First-principles data

We ran r2SCAN+rVV10 on O replacing S (O_S) in Ge4SSe3 [P-1] (alloy with ordered site occupancies) and found that its shortest O–Ge separation, defect charge 0 is 2.00 Å and its displacement of O from the lattice site in charge state 0 is 0.51 Å.